Simulation summary

According to r²SCAN, Ni<sub>12</sub>SiB<sub>5</sub> (Immm) has a hyperbolic window width of 0.00 eV and an avg. Im ε<sub>inter</sub> for λ from 800 to 2500 nm of 55.
At the r²SCAN level, Na3B20 (Cmmm) shows a hyperbolic window width of 0.59 eV and an avg. Im ε<sub>inter</sub> for λ from 800 to 2500 nm of 4.1.
At the r²SCAN level, MgRhSn (P4/nmm) shows a hyperbolic window width of 0.00 eV and an avg. Im ε<sub>inter</sub> for λ from 800 to 2500 nm of 21.
At the r²SCAN+rVV10 level, La<sub>4</sub>Ir<sub>2</sub>Br (R-3m) shows a hyperbolic window width of 0.00 eV and an avg. Im ε<sub>inter</sub> for λ from 800 to 2500 nm of 25.